First-principles data

- manganese antimonate(0001) [P-31m, #162]: r²SCAN+U adsorption energy of atomic hydrogen on a surface anion 0.58 eV
- BaV6O11(110) [Cmcm, #63]: r²SCAN+U adsorption energy of atomic hydrogen on a surface anion -0.48 eV
- CaCo2O4(211) [I41/a, #88]: r²SCAN+U adsorption energy of atomic hydrogen on a surface anion -2.15 eV
- NbWO5(100) [C2/c, #15]: r²SCAN+U adsorption energy of atomic hydrogen on a surface anion -0.07 eV
- double perovskite NaGdMgWO6(001): r²SCAN+U adsorption energy of atomic hydrogen on a surface anion 0.15 eV
- Ba2SrV2O8(0001) [R3m, #160]: r²SCAN adsorption energy of atomic hydrogen on a surface anion 1.03 eV
- SnV4O12(100) [C2, #5]: r²SCAN+U adsorption energy of atomic hydrogen on a surface anion -0.41 eV
- Sr4MnTi3O12(100) [Im-3m, #229], on: anion: r²SCAN+U adsorption energy of atomic hydrogen on a surface anion -1.99 eV
- Mn4Ta2O9(10-12) [P-3c1, #165], on: anion: r²SCAN+U adsorption energy of atomic hydrogen on a surface anion 1.15 eV
- Ba2PrSbO6(01-12) [R-3, #148]: r²SCAN adsorption energy of atomic hydrogen on a surface anion -0.22 eV
- CuTaO3(001) [C2/m, #12], on: anion: r²SCAN adsorption energy of atomic hydrogen on a surface anion 1.13 eV
- maricite-type AgMnVO4(101), on: anion, u: V 3: r²SCAN+U with 3 eV on V adsorption energy of atomic hydrogen on a surface anion -0.53 eV
- AgSbTeO6(0001) [P-31c, #163]: r²SCAN adsorption energy of atomic hydrogen on a surface anion 0.13 eV
- Ba2VO4 [I4/mmm], (001) surface, on: anion, u: V 3: r²SCAN+U with 3 eV on V adsorption energy of atomic hydrogen on a surface anion -0.54 eV
- Sr2FeWO6 [P21/c], (010) surface: r²SCAN+U adsorption energy of atomic hydrogen on a surface anion 0.11 eV
- Ca4CoO6(11-20) [R-3c, #167]: r²SCAN+U adsorption energy of atomic hydrogen on a surface anion -1.82 eV
- FeV2O6 [P-1], (010) surface, on: anion: r²SCAN+U adsorption energy of atomic hydrogen on a surface anion -0.82 eV
- thulium manganite(100) [Pnma, #62]: r²SCAN+U adsorption energy of atomic hydrogen on a surface anion -0.74 eV
- ilmenite-type cadmium titanate(0001): r²SCAN adsorption energy of atomic hydrogen on a surface anion 0.38 eV
- Tl4V2O7 [P-3m1], (0001) surface: r²SCAN adsorption energy of atomic hydrogen on a surface anion 0.52 eV
- FeAlO3(0001) [R-3, #148]: r²SCAN+U adsorption energy of atomic hydrogen on a surface anion -0.81 eV
- ilmenite-type magnesium metastannate(01-12) [R-3, #148], on: anion: r²SCAN adsorption energy of atomic hydrogen on a surface anion -0.51 eV
- double perovskite Ba2NiMoO6(001), on: anion: r²SCAN+U adsorption energy of atomic hydrogen on a surface anion -0.57 eV
- Mg4VO5 [I4/m], (001) surface, on: anion, u: V 0: r²SCAN+U with 0 eV on V adsorption energy of atomic hydrogen on a surface anion 1.66 eV
- K2NiF4-type Sr2VO4(001): r²SCAN+U adsorption energy of atomic hydrogen on a surface anion -0.10 eV
- Bi2Ga4O9(010) [Pbam, #55]: r²SCAN adsorption energy of atomic hydrogen on a surface anion 0.51 eV
- thulium orthochromite(121) [Pnma, #62]: r²SCAN+U adsorption energy of atomic hydrogen on a surface anion -0.82 eV
- AlTi2O4 [Fd-3m], (001) surface: r²SCAN+U adsorption energy of atomic hydrogen on a surface anion 0.72 eV
- La2NiTiO6(010) [P21/c, #14], on: anion, u: Ni 5: r²SCAN+U with 5 eV on Ni adsorption energy of atomic hydrogen on a surface anion -0.05 eV
- Cd2Mn3O8 [C2/m], (31-1) surface, on: anion: r²SCAN adsorption energy of atomic hydrogen on a surface anion -1.17 eV
- HfV2O6(110) [Pbcn, #60], on: anion: r²SCAN+U adsorption energy of atomic hydrogen on a surface anion -0.97 eV
- CaBi6V4O20 [P-1], (010) surface: r²SCAN+U adsorption energy of atomic hydrogen on a surface anion -0.30 eV